DFT results

Q: What does r2SCAN+SOC give for the (101) face of La2Sb (space group No. 129) (8.2 Å thick film)?
A: The electron work function is 2.34 eV.